Task: estimate the the study of a defect in HSE06 (on r2SCAN's structures) result for a molybdenum atom occupying a vanadium lattice site in scheelite VErO4 (remark: 4f levels left out).
Answer: HSE06 depth of the defect's deepest level from the nearer band edge 0.86 eV and EC − ED of the dopant (HSE06) 0.86 eV